DFT results

compound & space group & system & theory & result \\
\hline
ZnGeN2 & #122 & - & BEEF-vdW & formation energy -0.15 eV/atom \\
GaInS2Se & #36 & -0.75% [010] uniaxial strain & r²SCAN+D3(BJ) & computed smallest direct gap 2.072 eV \\